DFT results

Crystal & Space group & Theory & Result \\
\hline
tetragonal Mg$_2$HfTiRh$_4$ & P4/mmm & DFT-r2SCAN & occupation n_5d per Hf atom 3.0; barycentre of the filled part of the Hf 5d band referenced to the Fermi energy -3.23 eV; occupation n_3d per Ti atom 2.7; barycentre of the filled part of the Ti 3d band referenced to the Fermi energy -2.71 eV; occupation n_4d per Rh atom 8.5; barycentre of the filled part of the Rh 4d band referenced to the Fermi energy -3.06 eV \\
orthorhombic CaCu$_2$ZnSi & Imm2 & DFT-r2SCAN & Cu–Si nearest-neighbor distance 2.30 angstrom; Zn–Si nearest-neighbor distance 2.43 angstrom; Ca–Cu nearest-neighbor distance 3.12 angstrom \\
SrCdGeCl6 & P42nm & r2SCAN+rVV10 & mean atomic volume 27.8 A^3/atom \\
orthorhombic SrCa$_2$Pd & Cmcm & DFT-r2SCAN & EFG V$_{zz}$ (Sr) 3.94 ×10²¹ V/m²; Sr-site field-gradient asymmetry parameter 0.29; Sr quadrupolar coupling constant C$_Q$ (absolute value) 29.1 MHz; max. NQR freq. (Sr) 4.81 MHz; EFG V$_{zz}$ (Ca) 1.07 ×10²¹ V/m²; Ca-site field-gradient asymmetry parameter 0.25 \\
Au2NiAl & P4/mmm & DFT-r2SCAN & density of states at the Fermi energy 0.46 per eV per atom \\
NaCaVO4 & Cmcm & DFT-r2SCAN & EFG V$_{zz}$ (Na) -1.56 ×10²¹ V/m²; Na-site field-gradient asymmetry parameter 0.50; Na quadrupolar coupling constant C$_Q$ (absolute value) 3.92 MHz; max. NQR freq. (Na) 2.04 MHz; EFG V$_{zz}$ (Ca) 1.63 ×10²¹ V/m²; Ca-site field-gradient asymmetry parameter 0.15 \\
Na4Ga3Si3O12Cl & P-43n & DFT-r2SCAN & occupation n_4s per Ga atom 0.5; centre of gravity of the occupied Ga 4s states with respect to the top of the valence band -5.90 eV; occupation n_4p per Ga atom 0.8; centre of gravity of the occupied Ga 4p states with respect to the top of the valence band -3.29 eV; occupation n_3p per Si atom 0.9; centre of gravity of the occupied Si 3p states with respect to the top of the valence band -3.37 eV \\
ZnS2 & Pa-3 & DFT-r2SCAN & S quadrupolar coupling constant C$_Q$ (absolute value) 39.1 MHz; max. NQR freq. (S) 19.5 MHz \\
cubic Cs$_2$PbMnCl$_6$ & Fm$\bar{3}$m & r2SCAN+U+rVV10 & occupation n_5p per Cs atom 6.0; centre of gravity of the occupied Cs 5p states with respect to the top of the valence band -7.21 eV; occupation n_6s per Pb atom 1.9; centre of gravity of the occupied Pb 6s states with respect to the top of the valence band -6.33 eV; occupation n_6p per Pb atom 1.3; occupation n_3d per Mn atom 5.2 \\
rhombohedral BaCaPBr & R3m & r2SCAN+rVV10 shifted to the HSE06 gap & RI at 589 nm (polarization ⊥ c) 2.68; refractive index n$_c$ at 589 nm 2.56 \\
Li2AgGe & R-3m & DFT-r2SCAN & plasma frequency 4.48 eV; Fermi velocity v$_F$ (rms) 9.15 ×10⁵ m/s; ρλ 22.9 ×10⁻¹⁶ Ω m²; lowest plasma frequency ω$_p$ 2.39 eV; plasma frequency along the direction where it is highest 5.22 eV; ρλ along the most favorable axis 17.1 ×10⁻¹⁶ Ω m² \\
rhombohedral K$_3$CeU$_3$Se$_8$ & R$\bar{3}$m & r2SCAN+rVV10 & plasma frequency 0.86 eV; Fermi velocity v$_F$ (rms) 1.75 ×10⁵ m/s; ρλ 121 ×10⁻¹⁶ Ω m²; lowest plasma frequency ω$_p$ 0.04 eV; plasma frequency along the direction where it is highest 1.05 eV; ρλ along the most favorable axis 80.7 ×10⁻¹⁶ Ω m² \\
cubic zinc indium sulfide & - & DFT-r2SCAN & elastic constant C$_{11}$ 105 GPa; elastic constant C$_{12}$ 65.2 GPa; elastic constant C$_{44}$ 46.2 GPa \\
monoclinic PdTiTe$_2$ & P2$_1$/c & r2SCAN+rVV10 & plasma frequency 0.43 eV; Fermi velocity v$_F$ (rms) 1.49 ×10⁵ m/s; ρλ 446 ×10⁻¹⁶ Ω m²; lowest plasma frequency ω$_p$ 0.31 eV; plasma frequency along the direction where it is highest 0.55 eV; ρλ along the most favorable axis 276 ×10⁻¹⁶ Ω m² \\
rhombohedral Tb$_7$RuI$_{12}$ & R$\bar{3}$ & r2SCAN+rVV10 & mean atoms-in-molecules (AIM) basin volume for Tb 19.0 Å3; mean atoms-in-molecules (AIM) basin volume for Ru 35.7 Å3; mean atoms-in-molecules (AIM) basin volume for I 47.3 Å3 \\
orthorhombic CdBeTe$_2$ & Pmn2$_1$ & r2SCAN+rVV10 & B$_0$ 49 GPa \\
orthorhombic YAuSnTe$_3$ & Cmcm & r2SCAN+rVV10 & ratio of absorption cross-section to particle volume for a small sphere suspended in water at wavelengths of 400 to 700 nm 7.9 μm²/μm³; ratio of absorption cross-section to particle volume for a small sphere suspended in water at wavelengths of 700 to 1350 nm 1.3 μm²/μm³ \\
orthorhombic CaLaCuGe$_3$ & Fmmm & DFT-r2SCAN & modulus of rigidity 48.5 GPa; Young's modulus 119 GPa; ν 0.23; ρ 5.78 g/cm3; K 71.6 GPa; universal elastic anisotropy (A$_U$) 0.18 \\
C9H8OS & P212121 & DFT-HSE06 & calculated band-gap energy 4.11 eV \\
BaInGe & P3m1 & DFT-r2SCAN & λ$_{dip}$ (reflectance) 520 nm; reflectivity at the bottom of the spectral dip 38 % \\
Rb2Cd2O3 & P21/c & r2SCAN+SOC & spin splitting ΔE$_{VB}$ 0.00 meV; α (VB spin splitting) 0.00 eV Å; CB spin splitting 0.00 meV; conduction band spin splitting parameter α$_c$ 0.00 eV Å \\
monoclinic Ti$_6$GeC$_3$ & P2$_1$/m & DFT-r2SCAN & occupation n_3d per Ti atom 2.8; barycentre of the filled part of the Ti 3d band referenced to the Fermi energy -2.18 eV; occupation n_4s per Ge atom 1.5; barycentre of the filled part of the Ge 4s band referenced to the Fermi energy -8.85 eV; occupation n_4p per Ge atom 3.2; barycentre of the filled part of the Ge 4p band referenced to the Fermi energy -2.81 eV \\
monoclinic Na$_4$LiNi$_5$O$_{10}$ & C2/m & DFT-HSE06 & calculated band-gap energy 2.06 eV \\
rhombohedral Ni$_2$IrSn$_4$ & R$\bar{3}$m & DFT-r2SCAN & L* value 77; a* value -1; CIELAB b* -1; colour coordinate C* (CIELAB) 1 \\
tetragonal ScMgCo & I4mm & DFT-r2SCAN & plasma frequency 3.61 eV; Fermi velocity v$_F$ (rms) 4.43 ×10⁵ m/s; ρλ 19.8 ×10⁻¹⁶ Ω m²; lowest plasma frequency ω$_p$ 3.38 eV; plasma frequency along the direction where it is highest 3.72 eV; ρλ along the most favorable axis 17.6 ×10⁻¹⁶ Ω m² \\
hexagonal Ba$_3$Zn$_5$ & P6$_3$/mmc & DFT-r2SCAN & ratio of absorption cross-section to particle volume for a small sphere suspended in water at wavelengths of 400 to 700 nm 24 μm²/μm³; ratio of absorption cross-section to particle volume for a small sphere suspended in water at wavelengths of 700 to 1350 nm 5.0 μm²/μm³ \\
tetragonal La$_3$IrS$_2$ & I4/mmm & r2SCAN+rVV10 & La–Ir nearest-neighbor distance 2.78 angstrom; La–S nearest-neighbor distance 2.98 angstrom \\
monoclinic Sc$_2$NiSi & P2$_1$/m & DFT-r2SCAN & EFG V$_{zz}$ (Ni) 7.25 ×10²¹ V/m²; Ni-site field-gradient asymmetry parameter 0.39; Ni quadrupolar coupling constant C$_Q$ (absolute value) 28.4 MHz; max. NQR freq. (Ni) 14.6 MHz; EFG V$_{zz}$ (Si) 2.29 ×10²¹ V/m²; Si-site field-gradient asymmetry parameter 0.26 \\
cubic K$_2$MnCl$_6$ (potassium hexachloromanganate(IV)) & Fm$\bar{3}$m & r2SCAN+U & energy offset ΔE to the next same-spin valence band 0.00 eV \\
L10 PtZn & P4/mmm & DFT-r2SCAN & occupation n_5d per Pt atom 9.3; barycentre of the filled part of the Pt 5d band referenced to the Fermi energy -3.38 eV; occupation n_3d per Zn atom 10; barycentre of the filled part of the Zn 3d band referenced to the Fermi energy -7.41 eV \\
triclinic NaRu$_2$(P$_2$O$_7$)$_2$ & P$\bar{1}$ & DFT-r2SCAN & P–O nearest-neighbor distance 1.50 angstrom; Ru–O nearest-neighbor distance 1.96 angstrom; Na–O nearest-neighbor distance 2.32 angstrom \\
orthorhombic Sr$_2$CaGa$_4$ & Immm & DFT-r2SCAN & L* value 75; a* value 2; CIELAB b* 7; colour coordinate C* (CIELAB) 7 \\